Simulation summary

Q: What does HSE06-D3(BJ) on r²SCAN+rVV10 geometries give for a WSi2N4 homobilayer, layers parallel, in the stacking midway between AbBcBbA BcCaCcB and AbBcBbA CaAbAaC (biaxial strain of +4%, stacking sequence read from the bottom up, capital letters denote anions) (remark: not checked against measurements; sensitive to the layer spacing, which this method didn't relax)?
A: The energy relative to AbBcBbA BcCaCcB stacking is 23.83 meV per unit cell.